Ga0.5In0.5As/In0.0625Al0.1875Ga0.75As0.375Sb0.625, strained to In0.25Al0.75As (001) | HSE06 + SOC | band offset CBM(In0.0625Al0.1875Ga0.75As0.375Sb0.625) − CBM(In0.5Ga0.5As) 0.676 eV | band offset VBM(In0.5Ga0.5As) − VBM(In0.0625Al0.1875Ga0.75As0.375Sb0.625) -0.509 eV | calculated bandgap of Ga0.5In0.5As 0.727 eV | calculated bandgap of In0.0625Al0.1875Ga0.75As0.375Sb0.625 0.893 eV
Cr(111) deposited on ZrGeTe4(010) | r²SCAN+rVV10 with HSE06 band edges (remark: this method failed a lab check: a barrier's change between two metals on one substrate) | Schottky barrier Φn 0.600 eV | Schottky barrier Φp 0.0384 eV
ScNiSb(110)/InAs(110) interface | r²SCAN+rVV10 | interface separation energy 1.95 J/m2 | shortest distance across the interface 2.40 Å | interface dipole -0.217 eV
ScS(100)/ZrS(001) interface | r²SCAN+rVV10 | interface separation energy 1.17 J/m2 | shortest distance across the interface 2.67 Å | work function difference (ScS minus ZrS) -0.444 eV
Bi(0001) on a Mg-ended KMgF3(001) (cubic perovskite type) substrate | r²SCAN+rVV10 with HSE06 band edges | Schottky barrier Φn 4.91 eV
Cmc21 Si2N2O(110) on I4/mmm Ba2ZrO4(110) | r²SCAN+rVV10 | interface separation energy 2.15 J/m2 | shortest distance across the interface 1.62 Å | interface dipole 2.09 eV
LaSF(101)/CoAsS(010) interface, fit 3 | r²SCAN+rVV10 | interface separation energy 1.09 J/m2 | shortest distance across the interface 2.30 Å | interface dipole -0.226 eV
R-3m PtCoO2(0001) on P63/mmc K3P(0001) | r²SCAN+rVV10 | shortest distance across the interface 2.23 Å | interface dipole 3.96 eV
Bi2Se3(0001)/BaZrO3(100) interface | r²SCAN+rVV10 | interface separation energy 0.397 J/m2 | shortest distance across the interface 3.13 Å | interface dipole 0.0107 eV
Ni7Ir [Fm-3m, cubic], (3 3 1) facet | DFT-r2SCAN | E_surf 2.44 J/m2
Pbam PbZrO3(001) on Fm-3m SnF3(100) | r²SCAN+rVV10 with HSE06 band edges | band offset VBM(PbZrO3) − VBM(SnF3) 0.136 eV | band offset CBM(PbZrO3) − CBM(SnF3) -0.301 eV
Ni2P [P-62m] | DFT-r2SCAN | formation energy from the elements -0.49 eV/atom; vs experiment: formation enthalpy = -44 kcal/mol, or -0.636 eV/atom (298 K)
Co(0001) on Na2O(111) (antifluorite structure) | r²SCAN+rVV10 (remark: this method failed a lab check: a work of adhesion's change between two substrates) | work of interfacial separation per unit area 0.620 J/m2 | work of adhesion Wad (at most 2γ_metal) 0.621 J/m2 | contact angle 139 °
PdSb2(111)/B6O(10-11) interface, fit 2 | r²SCAN+rVV10 | shortest distance across the interface 2.22 Å | interface dipole -1.28 eV
LaTaO4/4H-SiC heterojunction | dielectric-dependent PBE0 (remark: a learned potential made the glass) | calculated Eg of the dielectric 5.80 eV
BaZrO3/Bi0.5La0.5InO3, strained to BaZrO3 (001) | a dielectric-dependent hybrid + SOC | band offset VBM(BaZrO3) − VBM(La0.5Bi0.5InO3) -0.868 eV | calculated bandgap of BaZrO3 5.16 eV | calculated bandgap of Bi0.5La0.5InO3 3.92 eV